Computed values

CsPdF3 (P63/mmc, #194); DFT-HSE06; net magnetic moment: 0.13 μB/atom